Computed values

## orthorhombic Nb2CN(110) slab [Cmc2_1, orthorhombic], 12.4 Å film
MS-B86bl results
remark: doubtful: it includes the strain energy of another functional's geometry
surface energy: 2.48 J/m2